Calculated properties

Within r²SCAN+rVV10, CoCp(CO)2 adsorbed on amorphous HfO2 with 6.7 OH per nm² (undissociated, 0.84 molecules/nm²) (remark: not checked against measurements; one small patch, and a learned potential made the glass) is found to have an electronic adsorption energy ΔE$_{ads}$, exothermic negative of -1.02 eV.
N$_{2}$O on Si(100)-(2×1) bearing a NH$_{2}$–H pair on every dimer in the same-side (non-alternating) arrangement along the row (undissociated, 0.85 molecules/nm²) was studied in ωB97M-V//r²SCAN+rVV10 (remark: not checked against measurements; at best metastable, as a reacted form is lower in r2SCAN+rVV10), where its electronic adsorption energy ΔE$_{ads}$, exothermic negative equals -0.23 eV.
Within r²SCAN+rVV10//rev-vdW-DF2, HCHO/Co(0001) (remark: the same calculation in rev-vdW-DF2 missed its lab check) is found to have an adsorbate binding energy (negative = attractive) of -1.34 eV and a ΔE$_{form}$ with CH$_{4}$, H$_{2}$O and H$_{2}$ gases as the energy reference of 1.27 eV.
Al(CH3)3 on Ge(110) with every top-layer Ge atom capped by one H (undissociated, 0.74 molecules/nm²) was studied in rev-vdW-DF2//r²SCAN+rVV10 (remark: not checked against measurements; counts from the monomer, though the vapour can be largely dimers), where its electronic adsorption energy ΔE$_{ads}$, exothermic negative equals -0.45 eV.
Within HSE06-D3//r²SCAN+rVV10, MeOH adsorbed on amorphous SiO2 with 2.1 OSiMe3 and 2.1 OH per nm² (undissociated, 0.69 molecules/nm²) (remark: not checked against measurements; distant slab atoms move, so it may depend on the cell's size; one small patch, and a learned potential made the glass; the surface is metastable, as it has a lower form) is found to have an electronic adsorption energy ΔE$_{ads}$, exothermic negative of -0.70 eV.
adsorbed CH$_{3}$N(CH$_{3}$)CH$_{2}$C(CH$_{3}$)O on NiSi(111) (mixed Ni/Si termination, O precoverage 10.4 nm⁻²) (cell cross-section 1.16 nm^2) was studied in RPBE//rev-vdW-DF2 (remark: the same calculation in rev-vdW-DF2 missed its lab check on clean surfaces; the surface itself rearranges; the layer rearranges into a lower form than its reference; the layer has a lower arrangement that the search missed; the search may have missed a lower arrangement of the layer; may include a further rebuilding of the surface), where its adsorbate binding energy (negative = attractive) equals -1.34 eV and its E$_{ads}$ − E$_{ads}$(clean surface), positive if weaker equals -0.36 eV.
cyclo[CH(CH2CH3)CH2CH2CH2CH2] adsorbed on Si-terminated IrSi(011) (axes b < a < c) was studied in rev-vdW-DF2 (remark: this method missed its lab check), where its adsorbate binding energy (negative = attractive) equals -0.67 eV and its energy of formation from CH$_{4}$(g) and H$_{2}$(g) equals 3.96 eV.
β-Si$_{3}$N$_{4}$(10-10) with 4.5 NH$_{2}$ and 4.5 NH per nm² and atomic H adsorbed (coverage of 0.76 × 10¹⁴ cm⁻²) was studied in r²SCAN+rVV10 (remark: not checked against measurements; a self-trapped state could be lower), where its electronic adsorption energy ΔE$_{ads}$, exothermic negative equals -0.57 eV and its adsorption energy with respect to 1/2 H$_{2}$(g) equals 1.76 eV.
COS/α-Al$_{2}$O$_{3}$(0001) (clean surface) (undissociated, 0.73 molecules/nm²) was studied in ωB97M-V//r²SCAN+rVV10 (remark: not checked against measurements), where its electronic adsorption energy ΔE$_{ads}$, exothermic negative equals -1.51 eV.
phenol adsorbed on bare Ru(0001) (undissociated, 0.99 molecules/nm²) was studied in rev-vdW-DF2 (remark: the same calculation in r2SCAN+rVV10 missed its lab check), where its electronic adsorption energy ΔE$_{ads}$, exothermic negative equals -2.55 eV.
CH$_{3}$CH$_{2}$CH$_{2}$CH$_{3}$ on Si-terminated NbSi$_{2}$(10-12) was studied in r²SCAN+rVV10//rev-vdW-DF2 (remark: the same calculation in rev-vdW-DF2 missed its lab check), where its adsorbate binding energy (negative = attractive) equals -0.40 eV and its energy of formation from CH$_{4}$(g) and H$_{2}$(g) equals 1.81 eV.
clean Si-Co-Si trilayer-terminated CoSi$_{2}$(111) with adsorbed SiF$_{2}$ (undissociated, 0.91 molecules/nm²) was studied in rev-vdW-DF2 (remark: not checked against measurements), where its electronic adsorption energy ΔE$_{ads}$, exothermic negative equals -2.21 eV.
Within r²SCAN+rVV10//rev-vdW-DF2, Al(CH$_{3}$CH(CH$_{2}$)CH$_{3}$)2Br on Al-terminated Al$_{3}$Ti(110) (remark: the same calculation in rev-vdW-DF2 missed its lab check; some starts fell apart, so it may be short-lived) is found to have an adsorbate binding energy (negative = attractive) of -1.53 eV and a formation energy taking Al(s), HBr(g), CH$_{4}$(g) and H$_{2}$(g) as the reference states of 3.07 eV.
Within rev-vdW-DF2, B$_{2}$H$_{6}$ adsorbed on a bare TiN(100) slab (undissociated, 0.86 molecules/nm²) (remark: the same calculation in r2SCAN+rVV10 missed its lab check) is found to have an electronic adsorption energy ΔE$_{ads}$, exothermic negative of -0.45 eV.
Within rev-vdW-DF2, CF$_{3}$COOH(ads) on clean Cu(111) (undissociated, 1.14 molecules/nm²) (remark: the same calculation in r2SCAN+rVV10 missed its lab check) is found to have an electronic adsorption energy ΔE$_{ads}$, exothermic negative of -0.42 eV.
Al(CH3CH(CH2)CH3)2(dmap) adsorbed on Al-terminated θ-CuAl2(001) (dmap: 1-dimethylamino-2-propoxide) was studied in optB88-vdW//rev-vdW-DF2 (remark: the same calculation in rev-vdW-DF2 missed its lab check), where its adsorbate binding energy (negative = attractive) equals -1.97 eV and its formation energy (reference states: Al(s), CH$_{4}$(g), H$_{2}$O(g), NH$_{3}$(g), H$_{2}$(g)) equals 5.76 eV.